tetragonal AgCuAsO4 in I-4 | optB86b-vdW | net magnetization 0.14 μB/atom
Ga2Te3 in I41md, Ti substituting for Ga, 1 in 12 | r2SCAN meta-GGA (remark: doubtful: the run may have ended in a false, metastable or unconverged electronic or spin state) | energy of substitution -0.06 eV
Sc9Bi3CN2 in P-3m1 | HSEsol | calculated electronic band gap 0.00 eV
cubic LaInF6 in Fm-3m, F-site S, 1 in 24 | r2SCAN meta-GGA | calculated width of the largest electronic gap close to E_F 2.920 eV | calculated energy separation between the highest filled and lowest empty states 1.536 eV
Sc5GeTe4 in I4/m | HSE06 hybrid DFT | calculated electronic band gap 0.00 eV
tetragonal Hf3ZrO8 in I-42m, neutral Hf monovacancy (site 1 of 2), 24-atom cell, from the pure elements | GGA-PBEsol | energy of formation 16.58 eV
Ag3CdBi8S15 in P1, middle pair | CHGNet 0.3.0 (machine-learned potential) | pair interaction energy (negative = attractive) 0.045 eV
monoclinic LiHg23Se12Te12 in Cm | r2SCAN meta-GGA | unit-cell parameter a 7.786 Å | b lattice parameter 13.49 Å | unit cell dimension c 29.50 Å
trigonal NbW3S5Se3 in P3m1, neutral W monovacancy (site 3 of 3), 36-atom cell, from the pure elements | HSE06+D3(BJ) (remark: doubtful: it includes the strain energy of another functional's geometry) | energy of formation 6.39 eV
orthorhombic Ca2PN3(001) in Cmce, 5.6 Å film | DFT-LDA (remark: doubtful: it includes the strain energy of another functional's geometry) | γ_surf 1.39 J/m2
C40 tantalum disilicide in P6_422, Ta-site Re, 1 in 18 | r2SCAN meta-GGA | unit-cell parameter a 4.760 Å | unit cell dimension c 6.557 Å | doped-site bond distance d_avg, averaged over the 10 nearest neighbours 2.671 Å | volumetric strain based on volume per atom -0.664 %
hexagonal SrRh4Ga6 in P-6m2, neutral Sr self-interstitial, 33-atom cell | HSE06 hybrid DFT | density of states N(E) averaged over approximately E_F ± 0.4 eV 0.315 states/eV per atom